Simulation summary

Task: estimate the PET-OMAD-S (machine-learned potential) result for rock-salt ScAs (Fm-3m) (-2% biaxial strain in the (001) plane).
Answer: strain energy Es 12.08 meV/atom and average in-plane stress (σxx + σyy)/2 (tensile > 0) -5.131 GPa

Task: estimate the optB88-vdW result for rorisite (CaFCl) (+1.5% biaxial strain parallel to (001)).
Answer: strain energy Es 2.231 meV/atom and average in-plane stress (σxx + σyy)/2 (tensile > 0) 1.344 GPa

Task: estimate the r²SCAN result for GaAs (under uniaxial strain of -1.5% in the [110] direction, other dimensions fixed).
Answer: strain energy Es 2.479 meV/atom and uniaxial stress (+ tensile, − compressive) -2.237 GPa

Q: What does GGA-PBE give for ordered In₀.₅Al₀.₅N (R3̄m) (+2% biaxial strain parallel to (0001))?
A: The strain energy Es is 12.24 meV/atom and the average in-plane stress (σxx + σyy)/2 (tensile > 0) is 8.690 GPa.

Q: What does SCAN give for HfSiC2 (R3m) (+2.4% biaxial strain in the (0001) plane)?
A: The strain energy Es is 15.34 meV/atom and the average in-plane stress (σxx + σyy)/2 (tensile > 0) is 7.578 GPa.

Q: What does PET-OMAD-S (machine-learned potential) give for Pd (strained +1.12% in shear between [110] and [001])?
A: The strain energy Es is 0.373 meV/atom and the tangential stress is 0.731 GPa.

Q: What does GGA-PBEsol give for Al₃BN₂P₂ (P4̄m2) (under uniaxial strain of +2.4% in the [001] direction, other dimensions fixed)?
A: The strain energy Es is 4.799 meV/atom and the uniaxial stress (+ tensile, − compressive) is 5.031 GPa.

Q: What does PET-OMAD-S (machine-learned potential) give for layered CoLiO₂ (R3̄m) (-0.75% biaxial strain parallel to (0001))?
A: The strain energy Es is 1.278 meV/atom and the average in-plane stress (σxx + σyy)/2 (tensile > 0) is -3.508 GPa.

Q: What does GGA-PBEsol give for cubic diamond (C) (-0.8% [001] uniaxial strain)?
A: The strain energy Es is 1.576 meV/atom and the uniaxial stress (+ tensile, − compressive) is -8.375 GPa.

Task: estimate the spline MEAM (force field) result for W (-3% equibiaxial strain in (001), other strain components zero).
Answer: strain energy Es 71.13 meV/atom and average in-plane stress (σxx + σyy)/2 (tensile > 0) -25.06 GPa

Q: What does PET-MAD-S 1.6+D3(BJ) (machine-learned potential) give for InN (+4.5% equibiaxial strain in (0001), other strain components zero)?
A: The strain energy Es is 58.92 meV/atom and the average in-plane stress (σxx + σyy)/2 (tensile > 0) is 12.26 GPa.

Q: What does SevenNet-l3i5 (machine-learned potential) give for rutile-type RuO₂ (+0.5% [001] uniaxial strain)?
A: The strain energy Es is 0.235 meV/atom and the uniaxial stress (+ tensile, − compressive) is 1.354 GPa.

Q: What does GGA-PBEsol give for ZnBeSeTe (P3m1) (-1.5% biaxial strain parallel to (0001))?
A: The strain energy Es is 4.614 meV/atom and the average in-plane stress (σxx + σyy)/2 (tensile > 0) is -2.181 GPa.

Q: What does MACE-MPA-0 (machine-learned potential) give for wurtzite BeO (P6₃mc) (-0.5% biaxial strain parallel to (0001))?
A: The strain energy Es is 0.527 meV/atom and the average in-plane stress (σxx + σyy)/2 (tensile > 0) is -2.417 GPa.

Task: estimate the LDA result for AlB2N2P (P3m1) (+1.5% biaxial strain in the (0001) plane).
Answer: strain energy Es 5.847 meV/atom and average in-plane stress (σxx + σyy)/2 (tensile > 0) 6.548 GPa

Q: What does GGA-PBEsol give for clausthalite (PbSe) (-1% biaxial strain parallel to (111))?
A: The strain energy Es is 1.279 meV/atom and the average in-plane stress (σxx + σyy)/2 (tensile > 0) is -0.658 GPa.

Task: estimate the PBE+D3(BJ) result for fluorite-type SrCl₂ (+2% biaxial strain parallel to (001)).
Answer: strain energy Es 5.415 meV/atom and average in-plane stress (σxx + σyy)/2 (tensile > 0) 1.514 GPa

Q: What does SevenNet-l3i5 (machine-learned potential) give for Cu (Fm-3m) (+0.75% biaxial strain in the (001) plane)?
A: The strain energy Es is 0.406 meV/atom and the average in-plane stress (σxx + σyy)/2 (tensile > 0) is 0.716 GPa.

Task: estimate the PET-OMAD-S (machine-learned potential) result for AlBN₂ (P4̄m2) (+1% biaxial strain parallel to (110)).
Answer: strain energy Es 2.226 meV/atom and average in-plane stress (σxx + σyy)/2 (tensile > 0) 4.328 GPa

Task: estimate the GGA-PBE result for quartz (SiO₂) (P3₁21) (+1% equibiaxial strain in (0001), other strain components zero).
Answer: strain energy Es 0.547 meV/atom and average in-plane stress (σxx + σyy)/2 (tensile > 0) 0.812 GPa

Task: estimate the Stillinger-Weber (force field) result for zinc-blende CdTe (F-43m) (-0.5% biaxial strain in the (110) plane).
Answer: strain energy Es 0.298 meV/atom and average in-plane stress (σxx + σyy)/2 (tensile > 0) -0.278 GPa

Q: What does r²SCAN give for rock-salt NaCl (Fm-3m) (+1.5% biaxial strain in the (001) plane)?
A: The strain energy Es is 1.264 meV/atom and the average in-plane stress (σxx + σyy)/2 (tensile > 0) is 0.948 GPa.

Task: estimate the GGA-PBEsol result for AlBNAs (R3m) (under uniaxial strain of -3% in the [0001] direction, other dimensions fixed).
Answer: strain energy Es 12.81 meV/atom and uniaxial stress (+ tensile, − compressive) -11.31 GPa

Task: estimate the MACE-MPA-0 (machine-learned potential) result for InP (+2% biaxial strain parallel to (110)).
Answer: strain energy Es 8.017 meV/atom and average in-plane stress (σxx + σyy)/2 (tensile > 0) 2.369 GPa